Ag<sub>2</sub>Cd [Immm, no. 71], (110) surface, 9.8 Å film by PET-OMat-S (machine-learned potential) => surface energy 0.63 J/m²
tetragonal Fe2B [I4/mcm], (101) surface, 6.4 Å film by DFT (LDA) => density of states within about 0.2 eV of the Fermi level 0.783 states/eV per atom, spin polarisation near the Fermi level -35.16 %, largest spin moment on one atom 2.671 μB
K<sub>2</sub>MgZnF<sub>6</sub> [Fm-3m, no. 225], neutral V<sub>K</sub>, 30-atom cell, from the pure elements by revPBE+D3 (remark: doubtful: it includes the strain energy of another functional's geometry) => formation energy 7.72 eV
V3B2 [P4/mbm], (100) surface, 5.7 Å film by DFT (r2SCAN) (remark: doubtful: it includes the strain energy of another functional's geometry) => surface energy 4.13 J/m²
Zn<sub>3</sub>CdTe<sub>4</sub> [P-43m, no. 215] by SevenNet-0 (machine-learned potential) => volume 31.1 Å³ per atom
fluorite-type CoSi<sub>2</sub>, Sb<sub>Si</sub>, 1 in 16 by rev-vdW-DF2 (remark: doubtful: it includes the strain energy of another functional's geometry) => substitution energy 1.95 eV
AlBNP [Cm, no. 8], (010) surface, 4.6 Å film by DFT-PBE => density of states within about 0.2 eV of the Fermi level 0.303 states/eV per atom
NaAgPdH<sub>4</sub> [I-4m2, no. 119] by DFT-PBE => density 4.892 g/cm³, mean distance to the nearest neighbour 1.870 Å, lattice constant a 5.156 Å, lattice constant c 6.162 Å, mean distance from Na to its 8 nearest neighbours 2.392 Å, mean distance from Ag to its 8 nearest neighbours 2.392 Å